Calculated properties

ScRhNi4 in F-43m, cubic, Cu on the Ni site, site fraction 1/16 | HSE06 (remark: doubtful: the cells may be in different spin or electronic states, so their differences needn't come from the stated change) | N(E) within ~0.4 eV of EF: 0.413 states/eV per atom | spin polarization P close to the Fermi level: -40.81 % | net spin magnetisation per cell: 12.67 μ_B | maximum site-projected spin moment: 0.955 μ_B
ordered Hg0.4Mg0.6Se0.6Te0.4 in Cm, monoclinic | HSE06 | median of the energy distribution of optical transitions: 5.439 eV
RhSn in P-3m1, Cu substituting for Rh, 1 in 18 | MS-B86bl (remark: doubtful: it includes the strain energy of another functional's geometry) | substitution energy: 0.69 eV
In5Ge in Cmmm, orthorhombic | MACE-MPA-0 (machine-learned potential) | compression modulus: 35 GPa
cubic perovskite KTaO3 | HSE06 | aggregate compressional wave velocity VP: 7.523 km s⁻¹ | polycrystalline shear wave velocity: 4.429 km s⁻¹ | ΘD (elastic): 626.6 K; vs measured: Debye temperature = 594 K (cubic perovskite, from elastic constants, low-temperature limit)
CaCu2GaGe in Imm2, orthorhombic | HSE03 | N(E) within ~0.2 eV of EF: 0.329 states/eV per atom
ordered ZrTaSe3.75S0.25 in P3m1, trigonal | LDA | N(E) within ~0.4 eV of EF: 0.391 states/eV per atom
FePt2Ni in I-4m2, tetragonal | EAM (force field) (remark: without LO-TO splitting) | highest-frequency Γ mode without LO–TO splitting: 229 1/cm
LaAu4AgGa2 in R-3m, neutral La interstitial, 32-atom cell | PBEsol | N(E) within ~0.4 eV of EF: 0.401 states/eV per atom
Sr3ZnPtO6 in R-3c, Sb substituting for Pt, 1 in 4 | r2SCAN (remark: doubtful) | substitution energy: -0.63 eV
KCrO2 in P63/mmc, hexagonal, (11-20) face, 6.1 Å thick | PBEsol+DMFT (remark: not the ground state) | largest lasting magnetic moment of any d shell in the paramagnetic regime: 2.912 μ_B | largest unscreened (instantaneous) d-shell local moment: 3.052 μ_B
ordered In0.5Ga0.5Sb in Pmn21, orthorhombic, (100) face, 11.1 Å thick | r2SCAN | E_surf: 0.51 J m⁻²